{"compound": "CaPbMo₂O₈", "space_group": "I-4, #82", "method": "hybrid DFT (HSE06)", "remark": "doubtful: it includes the strain energy of another functional's geometry", "alloy formation enthalpy from the I41/a parent compounds PbMoO₄ and CaMoO₄ [meV/atom]": 10.41}